With r2SCAN on r2SCAN+rVV10 geometries, we obtain for a C atom (bonded to 3 H and N; one of 6 alike) of intact adsorbed In(NMe2)3 on a-InGaZnO₄ functionalized with OH at 6.9 groups/nm² (coverage 0.86 × 10¹⁴ cm⁻²) (remark: one small patch, and a learned potential made the glass; the surface is metastable, as it has a lower form) an initial-state Bader charge of C (no core hole) of 0.31 e, a Bader charge on C in the core-hole state, including the charge of the hole of -0.78 e, a gain in QTAIM electron population of the adsorbate due to the core hole (exaggerates the charge transfer) of 0.15 and a max–min spread in initial-state C 1s chemical shifts among like atoms of 0.50 eV. With RPBE//r2SCAN+rVV10, we obtain for the reaction Zn* + F* + SiCl4(g) → ZnCl* + SiFCl3(g) at a top Zn atom (originally bonded to 5 F) on ZnF₂(101) (1.32 nm^2 surface supercell) (remark: not checked against measurements) a ΔE_uptake of the ligand of -0.70 eV. With r2SCAN+rVV10, we obtain for a surface Zr atom (bonded to 6 O, and to C and F of the adsorbate; 1.3 Å below the adsorbate-free surface's top heavy atom) beside intact adsorbed hexafluorobutadiene on bare, unpassivated (1̄11) surface of the monoclinic polymorph of ZrO₂ (coverage 0.75 × 10¹⁴ cm⁻²) (remark: at best metastable, as a reacted form is lower) a shortest Zr-O bond distance of 2.11 Å, a longest Zr–O bond length of 2.23 Å, a substrate–adsorbate bond distance d(Zr–C) of 2.46 Å and a substrate–adsorbate bond distance d(Zr–F) of 2.71 Å. Calculations on ZnO (P63mc) with Ti on 1.39% of the Zn sites (5.9×10²⁰ cm⁻³) (periodic array of neutral dopants, at the undoped r2SCAN lattice, no spin-orbit coupling) with TASK on r2SCAN geometries (remark: not checked against measurements) yield a VBM energy of the doped crystal relative to the pristine VBM, after alignment at the host cores of -0.013 eV, a remaining spectral weight at the top of the valence band of 92 %, a VBM weight on Ti of 0.0 %, a conduction-band shift ΔEc relative to the undoped crystal, aligned at the host cores of -0.049 eV, a spectral weight retained by the conduction band edge of 99 % and a projection of the CBM state onto Ti of 0.4 %. Calculations on an O atom (bonded to 4 In; 3.68 Å from the defect) at interstitial H (charge -1; as a hydroxyl; nearest metals Zn at 2.4 Å, Zn at 2.4 Å, Zn at 2.5 Å, In at 2.5 Å and In at 3.1 Å) in amorphous In-Zn oxide (In:Zn = 5:1) with DFT (r2SCAN) (remark: such values missed their lab check; a learned potential made the glass; metals trap two of the electrons, and in HSE06 such forms are almost never as stable as charge +1; includes a lasting rearrangement of the glass; the sign means little, as η is near 1) yield a ¹⁷O QCC (C_Q) of -1.95 MHz and an asymmetry parameter of the nuclear quadrupole interaction of 0.93. Calculations on an Al vacancy near the interface of a Si₃N₄ layer on the polar faces of Al₀.₂₅Ga₀.₇₅N (1.4 Å inside Al₀.₂₅Ga₀.₇₅N from its N-polar (0001̄) interface with Si₃N₄ (interface 2), bonded to 4 N) with hybrid DFT (HSE06) (remark: one site in one model; a metastable level; includes a wider rearrangement of the stack; a broken-symmetry spin state; this method missed its lab check) yield an ε(+1/0) − E_VBM, Al₀.₂₅Ga₀.₇₅N of 2.09 eV, an E_CBM(Al₀.₂₅Ga₀.₇₅N) − ε(+1/0) of 1.63 eV, a +1/0 CTL referenced to the VBM of amorphous Si₃N₄ of 1.62 eV, an Ec − E(+1/0), amorphous Si₃N₄ of 2.83 eV, an ε(0/-1) − E_VBM, Al₀.₂₅Ga₀.₇₅N of 1.87 eV and an E_CBM(Al₀.₂₅Ga₀.₇₅N) − ε(0/-1) of 1.85 eV. With HSE06 ΔSCF on r2SCAN geometries, we obtain for a Ga atom (neighbours O at 1.84, 1.85, 1.87 and 1.90 Å; nearest metal Ga at 2.80 Å; 1.93 Å from the defect) at an O vacancy (charge +2; the missing O was bonded to 2 Ga and 1 Zn; nearest metals Ga at 1.9 Å, Zn at 2.3 Å, Ga at 2.6 Å, Zn at 3.2 Å and Zn at 3.2 Å) in amorphous mixed oxide of indium, gallium and zinc in the atomic proportions 1:2:1 (remark: not checked against measurements; a learned potential made the glass; without the cell's charged background, about 0.2 eV higher per unit of positive charge) an EB(Ga 2p) − ⟨EB(Ga 2p, defect-free film)⟩ of 0.89 eV. With hybrid DFT (HSE06), we obtain for vanadium substituting for Zn in ZnO (q = +1, 2 unpaired spins) a d_V–O (3 nearest O) of 1.91 Å, a V–O stretching force constant for the 3 nearest O neighbors of 10.3 eV/Å², a distance between V and its 4th closest O neighbour of 1.93 Å and a bond-stretching force constant k between V and its 4th closest O atom of 9.7 eV/Å². With DFT (r2SCAN), we obtain for an O atom (bonded to 2 In and 1 Ga; 2.96 Å from the defect) (the lower in shift of 2 such) at interstitial H (charge -1; as H on metal; nearest metals In at 1.8 Å, In at 2.0 Å, Ga at 3.1 Å, Ga at 3.5 Å and Ga at 3.7 Å) in a-InGaO (In:Ga = 1:1) (remark: not checked against measurements; a learned potential made the glass; usually not the lowest form at this charge; without the cell's charged background, about 0.2 eV higher per unit of positive charge; with the core hole its sign may differ) a ΔEB(O 1s, initial state) with respect to the pristine-film O average of -0.11 eV and an O 1s binding energy shift in the initial-state approximation, relative to the same atom without the defect of 0.06 eV. With LAK ΔSCF on r2SCAN geometries, we obtain for an In atom (neighbours O at 2.04, 2.09, 2.17, 2.21 and 2.27 Å; nearest metal Ga at 3.09 Å) in amorphous mixed oxide of indium, gallium and zinc in the atomic proportions 2:3:1 (pristine structure from quench run 6) (remark: not checked against measurements; a learned potential made the glass) an EB(In 3d) − ⟨EB(In 3d, defect-free film)⟩ of 0.00 eV. Calculations on the Pd_Si defect in beta-Si₃N₄ (#176) (charge +1, spin 1/2, about Cs symmetry, nucleus: N with 3 Si at 1.73 to 1.74 Å, 4.51 Å from the atom with the most spin, mean of 2 alike) with hybrid DFT (HSE06) yield a ¹⁴N isotropic hyperfine coupling constant of 3.96 MHz, a ¹⁴N anisotropic hyperfine constant b (A∥ = a + 2b) of 2.01 MHz, a ¹⁴N quadrupole coupling constant e²qQ/h of -2.12 MHz, a nuclear quadrupole coupling asymmetry η of 0.19, a Voronoi atomic spin population ρ of 0.035 electrons and a s-orbital spin population in the atom's PAW sphere of 0.002 electrons. With DFT (r2SCAN), we obtain for the Heᵢ defect in Si₂N₂O (#36) (at the global minimum of its migration energy profile) (remark: not checked against measurements) a lowest principal elastic dipole moment at charge 0 (positive sign: defect expands the lattice) of 2.3 eV, an intermediate principal elastic dipole component, charge 0 (sign convention: positive = expansive) of 2.6 eV and a largest eigenvalue of the defect force-dipole tensor at charge 0 (positive when the defect expands the lattice) of 4.1 eV. With optB88-vdW//rev-vdW-DF2, we obtain for the reaction Rh(acac)3* → Rh(acac)2* + acac* on Rh(111) precovered with 0.6 acac per nm² (1.57 nm² cell, acac: acetylacetonate) (remark: the same calculation in rev-vdW-DF2 missed its lab check on clean surfaces' barriers; an earlier saddle may be higher) an activation energy from the adsorbed reactant of 1.63 eV. With DFT (r2SCAN), we obtain for Mo(Ga) Σ3 (112)/[11̄0] symmetric tilt grain boundary, bcc Mo host with Ga at the boundary (on the most open Mo site of the GB, 1 solute/0.73 nm²) (remark: this method missed its lab check) an E_seg vs. substitutional solute in bulk Mo (E_seg < 0: segregation favored) of -0.03 eV. With DD-PBE0 on HSE06 geometries, we obtain for the Co_Hf defect in ordered Hf₀.₅Zr₀.₅O₂ (#7) (polar orthorhombic phase, Hf and Zr in alternate (001) planes, charge +1, spin 1, about C1 symmetry, nucleus: Co with 6 O at 1.85 to 1.95 Å, part of the defect and with the most spin) (remark: transition-metal guests' couplings missed their lab check; a lower, rearranged state exists; the ground state is unsure; the orbital term is left out, and may be large) an isotropic hyperfine coupling constant of ⁵⁹Co of -79.5 MHz and an anisotropic ⁵⁹Co hyperfine parameter b (A∥ = a + 2b) of -69.7 MHz. Calculations on an O atom (neighbours Zn at 1.91 Å (which has 4 O), Zn at 1.93 Å (4 O), In at 2.15 Å (4 O); 3.33 Å from the defect) at an O vacancy holding one H (charge -1; as H on metal; the missing O was bonded to 3 In and 1 Zn; nearest metals In at 1.6 Å, In at 2.0 Å, Zn at 2.3 Å, In at 2.7 Å and In at 3.6 Å) in a-InZnO (In:Zn = 1:3) with HSE06 ΔSCF on r2SCAN geometries (remark: not checked against measurements; a learned potential made the glass; it may ionize in a larger cell; metals trap two of the electrons, and in HSE06 such forms are almost never as stable as charge +1; without the cell's charged background, about 0.2 eV higher per unit of positive charge) yield an EB(O 1s) − ⟨EB(O 1s, defect-free film)⟩ of -1.48 eV. Calculations on dissociation of adsorbed MoCl₅ into MoCl₄* and Cl* on Si-terminated MoSi₂(112) (tetragonal phase) bearing 3.2 N(CH₃)₂ per nm² (cell cross-section 1.24 nm^2) with harmonic transition-state theory on r2SCAN+rVV10//rev-vdW-DF2 (remark: the same calculation in rev-vdW-DF2 missed its lab check on clean surfaces' barriers; may be too fast, as any rise to the separated fragments isn't counted) yield a 200 °C forward rate constant, log10(k/s⁻¹) of 6.5, a 300 °C forward rate constant, log10(k/s⁻¹) of 7.6, a 400 °C forward rate constant, log10(k/s⁻¹) of 8.4 and a decadic logarithm of the reactive sticking coefficient at 300 °C in the absence of blocking by the layer of 0.0. Calculations on N_O–Fᵢ in α-quartz SiO₂ (μ_tot(q = -1) = 1 μB, μ_tot(q = -2) = 0 μB) with hybrid DFT (HSE06) (remark: it has rearranged away from the named sites; the pair isn't bound at some charges; one vibration describes it poorly; such values missed their lab check) yield an electron–phonon coupling strength (Huang–Rhys factor) in charge state -1, from the geometry of charge state -2 of 52, an energy of the effective phonon mode at charge -1, 1D configuration coordinate for the -1/-2 transition of 26 meV, an electron–phonon coupling strength (Huang–Rhys factor) in charge state -2, from the geometry of charge state -1 of 72, an energy of the effective phonon mode at charge -2, 1D configuration coordinate for the -1/-2 transition of 30 meV, a luminescence band width at 0 K for capture of an electron by the defect with charge -1 of 0.50 eV and an emission linewidth at 0 K for hole capture by the -2 charge state of 0.48 eV. Calculations on the reaction O-H* + Si(OMe)4 → O-Si(OMe)3* + MeOH (first ligand exchange) on hydroxylated α-Al₂O₃(0001) slab carrying 15.3 bridging OH groups per square nanometre (slab area 1.37 nm² per cell) with HSE06-D3(BJ)//r2SCAN+rVV10 (remark: not checked against measurements) yield an energy change on reactant adsorption (adsorbed minus separated) of -0.89 eV, an energy of reaction ΔEr (reactants and products both separated) of -0.61 eV, an energy of reaction ΔEr at the most favourable site studied (reactants and products both separated) of -0.80 eV, an energy change on going from infinitely separated reactants to surface-bound products, before any desorb of -1.33 eV and an energy required to desorb the gaseous product of 0.71 eV. Calculations on gaseous Mo(C2Me2)(CO)5 (name: (2-butyne)pentacarbonylmolybdenum) with ωB97M-V//ωB97X-D3(BJ) (remark: not checked against measurements) yield an ionisation energy (vertical) of 7.33 eV, an AIE of 6.94 eV, an adiabatic EA (anion relaxes to weakly associated fragments) of 0.76 eV and an anion VDE (anion is a weakly bound complex of fragments) of 1.72 eV. Calculations on the Crᵢ defect in Al₇BN₈ (#8) (ordered phase of the alloy) with r2SCAN with HSE06 band edges (remark: a lower state may be missing; less sure for a partly filled d or f shell; the host's gap may be too narrow) yield a (+1/0) level relative to the valence band maximum of 3.07 eV, a (+1/0) level's depth below the conduction band minimum of 2.02 eV, a (0/-1) level relative to the valence band maximum of 3.50 eV and a (0/-1) level's depth below the conduction band minimum of 1.59 eV. Calculations on the Rh_Ti defect in rutile (TiO₂) with DD-RSH-CAM (remark: a charge may not be stable; less sure for a partly filled d or f shell) yield a (0/-1) level relative to the valence band maximum of 1.41 eV and a (0/-1) level's depth below the conduction band minimum of 2.70 eV. With r2SCAN on r2SCAN+rVV10 geometries, we obtain for one CH4 molecule in amorphous phase of GeSe₂ (remark: not checked against measurements; a learned potential made the glass; in some cells the gas only turns or shifts at the saddle, or the barrier is only a lower bound for its path, or a lower path may be missing, or counted from a lower form of the glass) an activation energy for diffusion, from the most stable site to the top of the easiest path through the glass (median of 5 cells) of 1.06 eV. With PBEsol on HSE06 geometries, we obtain for Zn on Sn's site in rutile SnO2 (P42/mnm) (charge -1, spin 1/2, about Cs symmetry, nucleus: Zn with 6 O at 2.01 to 2.28 Å, part of the defect, 2.28 Å from the atom with the most spin) (remark: the isotropic part lacks core polarization) an isotropic part of the zinc-67 hyperfine coupling of -6.74 MHz and a ⁶⁷Zn dipolar hyperfine coupling T (A∥ = a_iso + 2T) of -0.08 MHz. Calculations on B_C–Sn_C in C (#227) (charge 0, spin 1/2, about C3v symmetry, nucleus: C with 4 C at 1.52 to 1.55 Å, 2.21 Å from the atom with the most spin, mean of 3 alike) with hybrid DFT (HSE06) yield a principal ¹³C hyperfine coupling constant of smallest magnitude of 31.5 MHz, an A(¹³C) principal value (second largest in magnitude) of 31.6 MHz, a ¹³C hyperfine principal value Azz (largest in magnitude) of 47.6 MHz and a core spin-polarisation contribution to the ¹³C Fermi contact term of -4.60 MHz. With optB88-vdW//rev-vdW-DF2, we obtain for the reaction SiN(CH3)2* + H* → HN(CH3)2* + Si* on Si-terminated ZrSi2(021) (axes c < a < b) (remark: not checked against measurements) a reaction energy relative to isolated adsorbed species, without coadsorbate interactions of 0.52 eV. With DFT (r2SCAN), we obtain for Ag at the Σ5 (210)[001] symmetric tilt grain boundary in bcc W (one solute atom per 0.90 nm²) (remark: this method missed its lab check) an impurity segregation energy from substitutional solution in bulk tungsten, energetically most favourable site (negative if bound) of -1.49 eV. Calculations on the recoil ejection of Hf from the surface of initially bare amorphous HfO2, then modified (added HCl: 2.5 per nm²) (kick along the outward normal to the Hf atom, which has 5 Hf-O and 2 Hf-Cl bonds to the surface and lies 1.56 Å below the highest atom, 1.19 nm² cell at 0 K, one trajectory after a recoil of 19.06 eV, the departing fragment being the kicked atoms with any ligands that hung on them, less any that have broken away) with r2SCAN molecular dynamics (remark: may be off, as the trajectory didn't conserve energy well; a learned potential made the glass) yield an upward displacement of the departing fragment at t = 11.8 fs of 0.53 Å, an upward displacement of the departing fragment at t = 23.8 fs of 1.03 Å, an upward displacement of the departing fragment at t = 37.3 fs of 1.53 Å, an upward displacement of the departing fragment at t = 52.3 fs of 2.03 Å, an upward displacement of the departing fragment at t = 70.3 fs of 2.51 Å and an upward displacement of the departing fragment at t = 95.8 fs of 3.02 Å. Calculations on an O vacancy holding one H in amorphous In-W oxide (In:W = 5:1) with hybrid DFT (HSE06) (remark: a learned potential made the glass; not checked against measurements; the RPA puts such levels lower in energy; single trapped electrons weren't searched, and may be lower in hybrids; some of its traps are shallow in r2SCAN, and may ionise in a larger cell) yield a SD of the (+1/-1) CTL over sites of 0.19 eV and a σ of ε(+1/-1) over sites, after any downhill hop at each charge of 0.23 eV. With LAK on r2SCAN geometries, we obtain for a Zn atom (bonded to 4 O; 2.91 Å from the defect) at interstitial H (charge -1; as a hydroxyl; nearest metals Zn at 2.5 Å, Ga at 2.5 Å, Ga at 2.6 Å, Ga at 2.6 Å and Ga at 2.8 Å) in a-GaZnO (Ga:Zn = 5:1) (remark: such values missed their lab check; a learned potential made the glass; metals trap two of the electrons) a zinc-67 quadrupolar coupling C_Q of -47.2 MHz. With HISS, we obtain for a Sb-substituted Si dangling-bond site (two Si and one O back-bonds) near the HfO₂/Si(001) interface (0.6 Å deep in Si, interface 2, bottom Si(001)/HfO₂ interface) (remark: one site in one model; not checked against measurements) a passivation reaction energy (negative if exothermic) exchanging atoms with rhombohedral Sb and Si (Fermi level at mid-gap of Si) of 0.12 eV. Calculations on a complex of one sulfur vacancy and 2 hydrogen atoms near the interface of amorphous SiO₂ on single-layer MoS₂ (z = 1.5 Å into the MoS₂ monolayer, with z = 0 at interface 1) with HSE06+D3(BJ) (remark: one site in one model; not checked against measurements) yield a binding energy of 2 H relative to free atoms (positive = bound), in charge state +1 before and after of 5.88 eV, a binding energy of 2 H relative to free atoms (positive = bound), in charge state 0 before and after of 5.08 eV, a binding energy (positive if bound) relative to 2 free H atoms (Fermi level at the VBM of monolayer MoS2) of 6.20 eV and a binding energy (positive if bound) relative to 2 free H atoms (Fermi level at mid-gap of monolayer MoS2) of 5.08 eV.